Computed values

At the HSE06 level, interstitial H next to interstitial H in monoclinic HfO2 (P21/c) (net spin 0 μB at charge 0 and 1 μB at charge -1) (remark: one charge is never the lowest (negative U); the host also self-traps holes; such energies were too low in their lab check) shows an E_em for hole capture at q = -1 (vertical, if radiative) of 4.02 eV.